Crystal & Symmetry & Theory & Mean energy of the filled sulfur 3p states measured from the valence band edge [eV] \\
\hline
K2CaSn2S4 & C2/m, no. 12 & r2SCAN+rVV10 & -2.63 \\